First-principles data

Formula	Space group	Case	Theory	Remark	Result
H at an interstitial site in amorphous In-Zn oxide (In:Zn = 1:2 at. ratio)	-	Fermi level at the conduction band edge, relative to ½H2	HISS	a learned potential made the glass; not checked against measurements	standard deviation over samples of the formation energy at the most stable site (charge +1) 0.14 eV; standard deviation over samples of the formation energy at the most stable site (charge -1, counting only the hydride at -1) 0.14 eV
electron-capture-induced dissociation of vapor-phase W(NH2) into NH2 and W⁻	-	-	ωB97M-V//ωB97X-D3(BJ)	not checked against measurements; a ground state's spin is unsure	thermochemical threshold energy at 0 K 2.91 eV
SiO2 (amorphous, free surface OH: 1.4 nm⁻²)	-	etch step (*O)3Si(OH) + H2O(g) → (*O)2Si(OH)2 + *OH (H2O breaking the Si-O back bond, with a neighbouring group of the surface as the proton's relay), Si site with initial Si-O bond lengths of 1.62, 1.64, 1.64 and 1.66 Å, cleavage of the 1.64 Å bond, 1.45 nm² surface cell	transition-state theory on rev-vdW-DF2//r²SCAN+rVV10	r2SCAN+rVV10 missed its lab check on barriers; a higher saddle may lie on the way; one patch of a glass that a learned potential made; one site of one small amorphous model; other bonds change too; the surface is metastable, as it has a lower form	log10 of the rate of crossing the barrier in s⁻¹ (from the gas at 1 Torr, per free site, 250 °C) -9.9; log10 of the rate of crossing the barrier in s⁻¹ (from the gas at 1 Torr, per free site, 600 °C) -5.6; log10 of the rate constant of crossing the barrier in s⁻¹ (from the adsorbed state, 25 °C) -21.7; log10 of the rate constant of crossing the barrier in s⁻¹ (from the adsorbed state, 250 °C) -7.3; log10 of the rate constant of crossing the barrier in s⁻¹ (from the adsorbed state, 600 °C) 0.3
cleavage of the Hf–O bond by HBr in water for the Hf(OH)3-OHf(OH)3 cluster model of HfO2	-	via initial addition of the incoming ligand to the metal, 1 M etchant as a preformed complex, 3 added explicit waters	PBE0-D3(BJ)/SMD//B3LYP-D4	this method missed its lab check; the metal has fewer neighbors than in many solids, so may react far more easily than its film; the metal may hold too few waters; ωB97M-V's barriers on metals are below measured ones; forms with a further bridge, which can be much lower, were left out	Gibbs energy barrier at 25 °C (largest rise from the reactants or any minimum reached first) 49.3 kJ/mol; log10 of the Eyring rate per bond in s⁻¹ (25 °C, 1 mol/L of preassociated etchant) 4.2
H:Si0.5Ge0.5(100)-(2×1) with both atoms of every dimer singly H-terminated	-	surface Si atom (bonded to H, Si and Ge, and to O of the adsorbate; level with the adsorbate-free surface's top heavy atom) beside reacted AlMe2(OiPr) (inserted into a surface Ge-Si bond), θ = 0.82 nm⁻²	PBEsol ΔSCF on r²SCAN+rVV10 geometries	its lab check passed, but had no case like this; one random arrangement of the alloy; other products may be lower	core-level Si 2p3/2 binding energy (from the vacuum level of the adsorbate-free surface, calibrated to one measured line) 105.25 eV; core-level Si 2p3/2 binding-energy shift (relative to the substrate's own line) 1.17 eV
gas-phase reaction As(NH2)3 → As(NH2)2 + NH2	-	-	a collision-limit estimate on PBE0-D3(BJ)	not checked against measurements	log10 of an upper bound on the high-pressure rate constant in s⁻¹ (200 °C) -12.9; log10 of an upper bound on the high-pressure rate constant in s⁻¹ (300 °C) -7.4; log10 of an upper bound on the high-pressure rate constant in s⁻¹ (400 °C) -3.5
PtLi2Sb	F-43m	-	GGA-PBEsol	-	lattice constant a 6.277 Å
silicon	Fd-3m	ordered alloy with Pb on 1 of 16 Si sites, neutral Si15Pb supercell, space group F-43m, uniaxial tension along [111], all other stress components relaxed	GGA-PBEsol	-	true tensile stress (at 1% tensile strain) 1.56 GPa; true tensile stress (at 2.5% tensile strain) 3.82 GPa; true tensile stress (at 5% tensile strain) 7.39 GPa; true tensile stress (at 7.5% tensile strain) 10.6 GPa; true tensile stress (at 10% tensile strain) 13.4 GPa; true tensile stress (at 12.5% tensile strain) 15.4 GPa
gaseous AlHI2	-	name: hydridodiiodoaluminium	binary-encounter-Bethe (BEB) theory on Hartree-Fock orbitals with an ωB97M-V threshold	not checked against measurements	total electron-impact ionization cross section at 70 eV 13.3 Å²; total electron-impact ionization cross section at 100 eV 12.1 Å²; total electron-impact ionization cross section at 200 eV 8.66 Å²; total electron-impact ionization cross section at 500 eV 4.70 Å²; total electron-impact ionization cross section at 1000 eV 2.76 Å²
low-density a-InGaZnO4 model with ρ = 5.24 g·cm⁻³	-	O atom (bonded to 1 In and 2 Ga at 1.81 to 2.20 Å), quenched sample no. 3, free of defects	LAK on r²SCAN geometries	such values missed their lab check; a learned potential made the glass; the sign means little, as η is near 1	quadrupole coupling C_Q of ¹⁷O 4.33 MHz
gas-phase ion-pair formation e⁻ + nPrCHO → nPr⁺ (rearranged) + HCO⁻ + e⁻	-	parent molecule: butanal	CCSD(T)//ωB97X-D3(BJ)	not checked against measurements	thermochemical threshold energy at 0 K 10.50 eV
wurtzite AlN with Sc on 33.3% of the cation sites	-	(0001) film at +2% biaxial strain, one quasi-random Al32Sc16N48 cell	r²SCAN+rVV10	-	density 3.353 g/cm³; effective polar phonon frequency (perpendicular to c) 595 cm-1; effective polar phonon frequency (along c) 450 cm-1
gas-phase dissociative ionization e⁻ + Nb(NMe2)3 → Nb(NMe2)2 + NMe2⁺ + 2 e⁻	-	-	B2GP-PLYP-D3(BJ)//ωB97X-D3(BJ)	not checked against measurements; a ground state's spin is unsure; the ion is taken intact, though it has a lower isomer	thermochemical threshold energy at 0 K 12.29 eV
the gas-phase addition Nb((CH3)3CN)(N(CH3)2)3 + H2 → NbH((CH3)3CNH)(N(CH3)2)3	-	-	ωB97M-V//ωB97X-D3(BJ)	-	Eckart tunneling factor at the highest transition state (100 °C) 5.6; Eckart tunneling factor at the highest transition state (200 °C) 2.6; Eckart tunneling factor at the highest transition state (300 °C) 1.9; Eckart tunneling factor at the highest transition state (400 °C) 1.6
F_O defect in a-In-Ga-O (In/Ga = 1/5)	-	O site originally coordinated by three Ga atoms at 1.84, 1.84 and 1.92 Å	HSE	a learned potential made the glass; not checked against measurements; one site in one model	transition level below conduction band (+1/-1) -0.20 eV
vacancy-compensated Gd-doped Pca2₁ Hf0.5Zr0.5O2, Gd on 6.25% of cation sites and vacancies on 1.56% of O sites	-	(001) film, ε_xx = ε_yy = +2%, single SQS cell (Hf15Zr15Gd2O63)	LDA	not checked against measurements; 4f levels left out	calculated band gap (counting any defect levels) 3.32 eV